| Compound | Case | Method | Remark | Defect level (+1/0) above EV of a-Al2O3 [eV] |
|---|---|---|---|---|
| V_O–H complex near the a-Al2O3/a-SiO2 interface | depth in a-SiO2 = 1.7 Å, relative to interface 1 | DFT-HSE06 | one site in one model; one charge is only metastable; this method missed its lab check | 5.96 |